When Zr4VSe8 in C2/m is calculated with DFT (r2SCAN), the Zr 4d orbital occupancy per atom is 2.8, the V 3d orbital occupancy per atom is 3.8, the band center ε_3d − EF of occupied V states is -1.85 eV, the Se 4p orbital occupancy per atom is 4.5 and the band center ε_4p − EF of occupied Se states is -3.70 eV.
We ran r2SCAN+rVV10 on Ag3Bi3InSe8 in R-3m, no. 166 and found that its Ag 4d orbital occupancy per atom is 9.8, its band center ε_4d − EF of occupied Ag states is -3.73 eV, its Bi 6s orbital occupancy per atom is 1.9, its band center ε_6s − EF of occupied Bi states is -10.53 eV, its Bi 6p orbital occupancy per atom is 2.3 and its In 5s orbital occupancy per atom is 1.0.